r2SCAN+rVV10 on r2SCAN geometries gives interstitial Al in amorphous LaAlO₃ (EF = Eg/2 above the VBM) (remark: not checked against measurements; a learned potential made the glass) a stable charge state q of 3 e.

rev-vdW-DF2 gives CH₂C(C)O* on Mo(110) (remark: this method missed its lab check) an energy of formation from CH₄(g), H₂O(g) and H₂(g) of 2.11 eV.

r2SCAN+rVV10 gives a C atom (bonded to 3 H and C; the lower in binding energy of 2 such) of intact adsorbed iPrOH on non-crystalline HfO₂ carrying 6.7 OH per nm² of surface (at a coverage of 0.84/nm²) (remark: one small patch, and a learned potential made the glass) a d(C–H) of 1.09 Å, a length of the C–C bond of 1.51 Å and a height above the topmost non-hydrogen atom of the adsorbate-free surface of -0.3 Å.

r2SCAN-D4//ωB97X-D3(BJ) predicts that the Ru(PF₃)₂⁺ + H + 2e⁻ channel in electron ionization of gaseous RuH(PF₃)₂ (remark: not checked against measurements) has a thermodynamic threshold (T = 0 K) of 10.00 eV.